Q: What does PBEsol give for a neutral Li interstitial in Sc2Ga2SiO8 [C2/m] (39-atom cell) (remark: doubtful)?
A: The total spin magnetic moment of the cell is 0.335 μ_B and the maximum atom-resolved spin moment is 0.038 μ_B.

Q: What does rSCAN give for the (111) surface of K2Te [Fm-3m] (9.5 Å film)?
A: The electron affinity is 1.27 eV.